First-principles data

monoclinic ScYLi2I8 (space group C2/m); optB88-vdW; calculated Eg 1.7 eV
rhombohedral Pb3GeO6 (space group R-3); M11; calculated Eg 5.6 eV
tetragonal Zn2Co3Ta (space group P4/mmm); DFT-HSE06 (remark: doubtful: the cell isn't fully relaxed); calculated Eg 0.0 eV
SrCaMgTe3 (space group C2/c); GW (G0W0@r2SCAN); calculated Eg 3.0 eV